Simulation summary

With DFT-r2SCAN, we obtain for the Ga-Ga pair (Ga_Mg–Ga_Mg) in periclase (MgO) (most stable geometry for each charge state) (remark: not checked against measurements) a minimum principal component of the elastic dipole tensor for q = 0 (positive = expansive) of 10.8 eV, a P_2 (q = 0), elastic dipole tensor eigenvalue with P_1 ≤ P_2 ≤ P_3 (positive for expansion) of 12.9 eV and an elastic dipole tensor, max. principal value (q = 0, > 0 for expansion) of 14.6 eV.

Calculations on gaseous GeMe2I (name: iododimethylgermanium) with binary-encounter-Bethe (BEB) theory on Hartree-Fock orbitals with an ωB97M-V threshold (remark: this method missed its lab check) yield a peak electron-impact TICS of 14.8 Å².

With r2SCAN+rVV10, we obtain for the reaction Ge-Se + H2 → Ge-H + H-Se of one molecule with one Ge-Se bond in amorphous GeSe (at one 2.38 Å bond picked as typical, with the attacked Ge bonded to 2 Se and 2 Ge, and the leaving Se to 2 Ge at an angle of 105° to the bond) (remark: this method missed its lab check on reaction energies; a learned potential made the glass) a Δ_rE relative to the infinitely separated molecule and glass, negative if exoergic of 1.30 eV.

Calculations on Li-site Ag (Ag_Li) in ferroelectric LiNbO3 with DD-RSH-CAM yield an Ag–O nearest-neighbour bond length for charge +4 of 1.95 Å, an Ag displacement from the ideal lattice site, charge state +4 of 0.27 Å, an Ag–O nearest-neighbour bond length for charge +3 of 1.97 Å, an Ag displacement from the ideal lattice site, charge state +3 of 0.22 Å, an Ag–O nearest-neighbour bond length for charge +2 of 2.14 Å and an Ag displacement from the ideal lattice site, charge state +2 of 0.12 Å.

Calculations on gaseous 1,2,4,5-C6H2F4 (name: 1,2,4,5-tetrafluorobenzene) with G0W0@ωB97X-D3(BJ)//ωB97X-D3(BJ) yield a binding energy of occupied level 13 counted down from the HOMO, degenerate levels counted once of 18.4 eV, a binding energy of occupied level 14 counted down from the HOMO, degenerate levels counted once of 19.3 eV, a binding energy of occupied level 15 counted down from the HOMO, degenerate levels counted once of 19.4 eV and a binding energy of occupied level 16 counted down from the HOMO, degenerate levels counted once of 19.8 eV.

With r2SCAN+rVV10//rev-vdW-DF2, we obtain for the reaction Hf(N(CH3)2)(NH2)(Cp)* + H* → Hf(NH2)(Cp)* + HN(CH3)2* on Hf/N-terminated HfN(100) (remark: the same calculation in rev-vdW-DF2 missed its lab check; the saddle is only one stage's, and another may be higher; DFT didn't follow the whole path) an E_act vs. separately adsorbed reactants of 2.27 eV.

With harmonic transition-state theory on r2SCAN+rVV10//rev-vdW-DF2, we obtain for the reaction IrCp(CO)* → Ir(CO)* + (Cp)* on Ir(211) (remark: the same calculation in rev-vdW-DF2 missed its lab check on barriers; the barrier may be far too high, as the top wasn't joined to the reactant; no saddle, as the path falls straight to the products) a log10 of the reverse rate constant in s⁻¹ at 300 °C, per site at unit coverages of 5.8.

Calculations on P-doped layered hexagonal Al0.67Sc0.33N, held flat, with P on 4.17% of anion sites (no applied stress, one SQS realization with cell contents Al32Sc16P2N46) with r2SCAN+rVV10 (remark: not checked against measurements) yield a cell length a of 3.475 Å and a c-axis lattice parameter of 4.292 Å.

Calculations on the reaction SiH4* → SiH3* + H* on Si-terminated tetragonal WSi2(112) precovered with 4.8 CH3 per nm² (1.24 nm² cell) with RPBE//rev-vdW-DF2 (remark: the saddle is mainly another motion than the bond's breaking; it binds differently on the clean surface) yield a coverage-induced shift of the transition-state energy from its clean-surface value, both relative to the gas phase of 0.81 eV.

Calculations on atomic I adsorbed on Si-terminated C54-TiSi2(111) precovered with 6.6 I per nm² (supercell area of 1.36 nm²) with rev-vdW-DF2 (remark: the surface itself rearranges) yield a nearest surface Si distance from adsorbate I of 2.71 Å and a nearest surface Ti distance from adsorbate I of 2.76 Å.

With PBEsol ΔSCF on r2SCAN+rVV10 geometries, we obtain for a C atom (in a molecule with no bond to the surface; bonded to 3 H and C; one of 2 alike) of intact adsorbed Et2S on hydroxylated α-cristobalite SiO2(101) (single silanols, 4.9 OH/nm²) (adsorption density 0.61 nm⁻²) (remark: its lab check passed, but had no case like this) a binding energy E_b of the carbon 1s level with respect to the vacuum level of the surface without adsorbates (calibrated to one measured line) of 290.21 eV.

With binary-encounter-Bethe (BEB) theory on Hartree-Fock orbitals with an ωB97M-V threshold, we obtain for gaseous MnCp(CO)(PH3) (name: carbonyl(cyclopentadienyl)(phosphine)manganese) (remark: not checked against measurements; a ground state's spin is unsure) a total ionization cross section at an incident electron energy of 8 eV of 0.398 Å², a total ionization cross section at an incident electron energy of 10 eV of 1.11 Å², a total ionization cross section at an incident electron energy of 12 eV of 2.07 Å², a total ionization cross section at an incident electron energy of 15 eV of 3.64 Å², a total ionization cross section at an incident electron energy of 20 eV of 7.62 Å² and a total ionization cross section at an incident electron energy of 30 eV of 13.9 Å².

Calculations on Nb in Im-3m (under (112)[11-1] shear, all other stress components relaxed) with DFT-r2SCAN (remark: the structure may change to another form before the highest stress) yield a d(Nb–Nb) (most elongated Nb–Nb bond, shear strain γ = 8.8%) of 3.030 Å, a d(Nb–Nb) (most elongated Nb–Nb bond, shear strain γ = 10.5%) of 3.059 Å, a d(Nb–Nb) (most elongated Nb–Nb bond, shear strain γ = 14%) of 3.112 Å, a d(Nb–Nb) (most elongated Nb–Nb bond, shear strain γ = 17.5%) of 3.163 Å, a d(Nb–Nb) (most elongated Nb–Nb bond, shear strain γ = 21%) of 3.215 Å and a d(Nb–Nb) (most elongated Nb–Nb bond, shear strain γ = 24.5%) of 3.269 Å.

With RPBE ΔSCF on r2SCAN+rVV10 geometries, we obtain for an N atom (bonded to 2 C and Ta) of intact adsorbed Ta(NtBu)(NEt2)3 on bare NiSi (010) substrate (Pnma axes, b < a, c) (adsorption density 0.44 nm⁻²) (remark: its lab check passed, but had no case like this; the thin slab distorts; the surface is metastable, as it has a lower form) a binding energy of the N 1s photoemission line (zero at the Fermi level, calibrated using one measured line) of 398.60 eV.

With r2SCAN+rVV10, we obtain for the antipolar Pbca phase of ZrO2 with Ca substituted on 6.25% of the cation sites and 3.12% of the O sites vacant for charge compensation (lattice-matched to the polar phase's (111) plane under +2% biaxial strain, own minimum-energy orientation, cation disorder from a single Zr30Ca2O62 SQS) (remark: not checked against measurements) a shortest cell edge in the pseudocubic setting of 5.100 Å, a median of the three pseudocubic lattice parameters of 5.161 Å and a longest edge of the pseudocubic cell of 5.291 Å.

Calculations on the band of the symmetric N-H stretch of hydrogen-bonded NH2 bonded to Si (mixed with the N-H stretch of weakly hydrogen-bonded NH bonded to two Si; one mode per cell) at the reacting site after the step N-H* + N-Hf(NH2)3* → (N)2Hf(NH2)2* + NH3 (earlier: HfCl4 binds at N-H and loses Cl as HCl, then NH3 replaces the grafted group's Cl with NH2, releasing HCl (three times)) on β-Si3N4(0001) functionalized with NH2 at 6.0/nm² and NH at 6.0/nm² (1.5 nm² surface cell) with r2SCAN+rVV10 (remark: such values missed their lab check in r2SCAN+rVV10; the product may have lower forms) yield a harm. freq. of 3426 cm⁻¹.